* TaMo (space group Pm-3m): PW91 average volume per atom 16.9 Å³/atom
* trigonal Ag2In3 (space group P-3m1, trigonal), constrained to the Pd2In3 lattice: DFT (PBE) density of states within about 0.2 eV of the Fermi energy 0.361 states/eV per atom
* alpha-lithium aluminate, -3% uniaxial strain parallel to [0001]: HSE06@PBE calculated minimum direct energy gap 8.467 eV
* NbRuGa2 (space group I-4m2): DFT (PBEsol) E_f -0.24 eV atom⁻¹
* rock-salt ScS (space group Fm-3m), +3% biaxial strain in the (111) plane: PET-MAD-S 1.6 (machine-learned potential) minimum optical phonon frequency ω_min at the Γ point (imaginary modes negative) 297.5 cm^-1
* MgZn2Te3 (space group I-4m2): DFT (PBEsol) elastic tensor component C13 36.95 GPa, elastic tensor component C33 62.86 GPa, elastic tensor component C44 23.51 GPa, Poisson's ratio νH in the Hill approximation 0.320, longitudinal sound velocity vl (polycrystalline) 3.729 km/s, speed of sound (shear waves, polycrystal) 1.917 km/s
* trigonal B2NP (space group P3m1, trigonal): DFT (PBEsol) a-axis lattice constant 2.876 Å, lattice parameter c 4.853 Å, ρ 3.181 g cm⁻³, mean nearest-neighbor separation 1.689 Å, d_min(P–first shell) 1.844 Å, d_max from P to its first coordination shell 1.974 Å
* NaCdSi (space group P4/nmm): DFT (r2SCAN) minimum optical phonon frequency ω_min at the Γ point (imaginary modes negative) 82.87 cm^-1